Simulation summary

Li4NiHfO6 in C2 / r2SCAN / mass density: 5.70 g/cc / E_compound − E_competing phases: 59 meV/atom / cohesive energy (E_coh): 5.14 eV atom⁻¹
monoclinic Mg₂PtO₄ in Cm, No. 8 / r2SCAN / average volume per atom: 11.1 Å^3/atom
LiZn2Be2AlS6 in Pna21 / HSE06 / computed smallest direct gap: 4.69 eV
chalcopyrite CuInSe2 in I-42d, neutral Cu vacancy, Cu-rich / r²SCAN+rVV10 / formation energy: 0.39 eV
hexagonal Hf₃GaC₂ in P6₃/mmc, No. 194 / r2SCAN / total magnetic moment per atom: 0.00 μB per atom
Mg25SnSe27 in I4mm / r²SCAN+rVV10 / total magnetic moment per atom: 0.00 μB per atom
tetragonal ZnBeSe₂ in I4̄2d, No. 122 / r²SCAN+U, scaled to measurement / r²SCAN+U emission energy E_em of Mn²⁺: 2.11 eV
triclinic RaSn₂O₅ in P1̄, No. 2 / HSE06 / formation energy from the elements: -1.95 eV atom⁻¹